Simulation summary

Formula  Case  Functional  Remark  Site-to-site jump distance across the barrier [Å]  Largest shift in position of a glass atom from before to after the hop [Å]  Single-hop migration barrier from the shallower site (coarser settings) [eV]  Single-jump Ea from the more stable side (coarser settings) [eV]
fluorosilicate glass (SiOF) with 7% F (modelled as Si36F8O68)  one triplet O2 molecule, at one cell's bottleneck, in a ring of 8 Si and 8 O atoms, centred 2.46 Å from the nearest atom of the undisturbed glass, closest contact O to O 2.63 Å  r2SCAN+rVV10  the glass is a bond-switching model; the search can miss sites where the gas takes an electron or reacts; the top is approximate, as no saddle converged  6.1  0.3  0.28  0.36